RbAgHg₂Br₆ (space group No. 15)
functional: r2SCAN+rVV10
average Bader volume per Rb atom: 26.7 Å^3
average Bader volume per Ag atom: 24.8 Å^3
average Bader volume per Hg atom: 26.6 Å^3
average Bader volume per Br atom: 38.5 Å^3

Ca6YS8 (space group Fm-3m)
functional: r2SCAN
K0: 52 GPa

C₁₈H₂₀N₄NiO₆ (space group No. 2)
functional: r2SCAN+rVV10
depth of the opposite-spin VBM below the overall VBM: 0.25 eV
fully spin-polarised energy range at the bottom of the conduction band: 0.05 eV

V₂Pd₃Pt₄ (space group No. 12)
functional: r2SCAN
average Bader volume per V atom: 9.4 Å^3
average Bader volume per Pd atom: 14.7 Å^3
average Bader volume per Pt atom: 17.2 Å^3

Sc₃Zr₃RhTe₂ (space group No. 189)
functional: r2SCAN
size of the Zr NMR quadrupolar coupling CQ: 20.6 MHz
highest Zr NQR frequency: 5.58 MHz
EFG Vzz (Rh): 13.6 ×10²¹ V/m²
rhodium electric field gradient (EFG) asymmetry parameter: 0.00
EFG Vzz (Te): -8.55 ×10²¹ V/m²
tellurium electric field gradient (EFG) asymmetry parameter: 0.00

Ca₃Pd₃Pt (space group No. 63)
functional: r2SCAN
450 nm reflectance: 47 %
550 nm reflectance: 49 %
633 nm reflectance: 51 %
650 nm reflectance: 51 %

NaSrPd4 (space group F-43m)
functional: r2SCAN
D(EF): 0.42 per eV per atom

D019 TiCo₃
functional: r2SCAN
EFG Vzz (Ti): -1.50 ×10²¹ V/m²
titanium electric field gradient (EFG) asymmetry parameter: 0.00
size of the Ti NMR quadrupolar coupling CQ: 8.98 MHz
highest Ti NQR frequency: 1.93 MHz
EFG Vzz (Co): -0.96 ×10²¹ V/m²
cobalt electric field gradient (EFG) asymmetry parameter: 0.88

Hf3NiPd2Ga3 (space group P-6)
functional: r2SCAN
minimum Pd–Ga interatomic distance: 2.57 angstrom
minimum Ni–Ga interatomic distance: 2.59 angstrom
minimum Hf–Ni interatomic distance: 2.63 angstrom

C₈H₉BCuF₆N₄ (space group No. 125)
functional: r2SCAN+rVV10
calculated lowest direct bandgap: 1.46 eV

BaSr2Al5 (space group P63/mmc)
functional: r2SCAN
450 nm reflectance: 50 %
550 nm reflectance: 54 %
633 nm reflectance: 56 %
650 nm reflectance: 56 %

DyOI (space group No. 129)
functional: r2SCAN+rVV10 shifted to the HSE06 gap
real part of the refractive index at 589 nm with the electric field perpendicular to c: 2.24
index of refraction for c-polarized light (589 nm): 2.10

Ag₂CdSnSe₄ (space group No. 6)
functional: r2SCAN+rVV10
mass per unit volume: 5.72 g/cm^3
measured: Ag2CdSnSe4 (orthorhombic, Cmc21): density 5.821 g/cm³ (calculated from X-ray cell)

Li4As2O7 (space group P-1)
functional: r2SCAN
me* at 12° from [011]: 0.52 mₑ
me* at 14° from a: 0.69 mₑ
me* at 16° from [01−1]: 0.71 mₑ

Na₂InNpSe₄ (space group No. 10)
functional: r2SCAN+rVV10
calculated band gap including spin-orbit coupling: 0.00 eV

YRh₄O₈ (space group No. 166)
functional: r2SCAN
volume-normalised absorption cross-section of a small spherical particle in water over 400–700 nm: 4.6 μm²/μm³
volume-normalised absorption cross-section of a small spherical particle in water over 700–1350 nm: 1.9 μm²/μm³

YFe (space group No. 63)
functional: r2SCAN
Y 4d partial density of states at the Fermi level per eV per Y atom: 0.57
Fe 3d partial density of states at the Fermi level per eV per Fe atom: 0.72

VW₂Te₂Se₄ (space group No. 156)
functional: r2SCAN+rVV10
calculated insulating-spin bandgap: 0.83 eV

MgRu₂O₆ (space group No. 162)
functional: r2SCAN
ΔE_hull: 50 meV/atom
E_coh: 4.96 eV per atom
mass per unit volume: 5.44 g/cm^3

VPN₃ (space group No. 38)
functional: r2SCAN
V atomic magnetic moment μ(V): 0.76 Bohr magnetons

Ag₃Bi₃TiS₈ (space group No. 166)
functional: r2SCAN
volume per atom: 22.8 Å³/atom

MoFeIr₂ (space group No. 139)
functional: r2SCAN
average net Bader charge per Mo atom: 1.02 e
average net Bader charge per Fe atom: 0.57 e
average net Bader charge per Ir atom: -0.80 e

Cs₃Rh₂Br₉ (space group No. 194)
functional: r2SCAN+rVV10
calculated band-gap energy: 1.48 eV

C₄H₄ILiO₅ (space group No. 14)
functional: r2SCAN+rVV10
EFG Vzz (Li): -0.099 ×10²¹ V/m²
lithium electric field gradient (EFG) asymmetry parameter: 0.64
size of the Li NMR quadrupolar coupling CQ: 0.096 MHz
highest Li NQR frequency: 0.051 MHz
EFG Vzz (I): 113 ×10²¹ V/m²
iodine electric field gradient (EFG) asymmetry parameter: 0.25

Nb₂Fe₃Ni (space group No. 166)
functional: r2SCAN
K0: 180 GPa

CaAg6Al6 (space group Immm)
functional: r2SCAN
bare conduction-electron plasma energy Ep: 4.72 eV
energy of the lowest plasmon mode: 12.11 eV
plasmonic FOM (−Re ε/Im ε) at 633 nm: 0.63
solar absorptance αs (opaque): 29 %
T_lum (film thickness 10 nm): 20 %
bandwidth of hyperbolic dispersion: 0.00 eV

Ag₂CdSiTe₂Se₂ (space group No. 42)
functional: r2SCAN+rVV10
bulk/shear modulus ratio: 3.88
longitudinal wave velocity: 3.48 km s⁻¹
transverse sound velocity: 1.53 km s⁻¹
mean acoustic wave velocity: 1.72 km s⁻¹
Debye temperature θD: 169 K
κph,min: 0.39 W/mK

Y₃PdCd₃Ge₂ (space group No. 189)
functional: r2SCAN
plasma frequency ωp: 2.61 eV
root-mean-square Fermi velocity: 4.66 ×10⁵ m/s
product of resistivity and mean free path: 36.0 ×10⁻¹⁶ Ω m²
minimum plasma frequency: 2.07 eV
largest intraband plasma frequency: 3.44 eV
resistivity–mean free path product along the best axis: 21.8 ×10⁻¹⁶ Ω m²

CaPt₂GaSn (space group No. 129)
functional: r2SCAN
bandwidth of hyperbolic dispersion: 0.00 eV
average interband contribution to Im(ε) in the 800–2500 nm range: 39

K2Zr(C2O4)3·2H2O (space group C2/c)
functional: r2SCAN+rVV10
EFG Vzz (K): 0.96 ×10²¹ V/m²
potassium electric field gradient (EFG) asymmetry parameter: 0.44
size of the K NMR quadrupolar coupling CQ: 1.40 MHz
highest K NQR frequency: 0.724 MHz
EFG Vzz (Zr): -3.99 ×10²¹ V/m²
zirconium electric field gradient (EFG) asymmetry parameter: 0.50

Mg₁₃Ag₃ (space group No. 187)
functional: r2SCAN
bandwidth of hyperbolic dispersion: 0.00 eV
average interband contribution to Im(ε) in the 800–2500 nm range: 45

La11Ni4Sn6 (space group C2/m)
functional: r2SCAN
plasma frequency ωp: 1.22 eV
root-mean-square Fermi velocity: 1.91 ×10⁵ m/s
product of resistivity and mean free path: 70.4 ×10⁻¹⁶ Ω m²
minimum plasma frequency: 0.67 eV
largest intraband plasma frequency: 1.57 eV
resistivity–mean free path product along the best axis: 48.8 ×10⁻¹⁶ Ω m²